| compound | case | theory | remark | in-plane σ_bulk parallel to the 2.89 Å cell edge at the same strain (σ > 0 in tension) [GPa] | in-plane stress σ orthogonal to the 2.89 Å cell vector (bulk reference at the same strain, + tensile, − compressive) [GPa] | abs(σxy) of the bulk at equal strain (x ∥ 2.89 Å cell edge, xy = film plane) [GPa] | diagonal component of the surface stress tensor along the 2.89 Å cell edge (tension positive) [N/m] | surface stress perpendicular to the 2.89 Å cell edge (tensile positive) [N/m] | magnitude of the surface shear stress along the 2.89 Å cell edge [N/m] |
|---|---|---|---|---|---|---|---|---|---|
| a free-standing (110) film of 4 cation layers cut from rutile (P42/mnm) TiO2 | at -2% biaxial strain, bare | r2SCAN+rVV10 | not checked against measurements | -13.78 | -14.42 | 0.05 | 2.67 | 4.54 | 0.01 |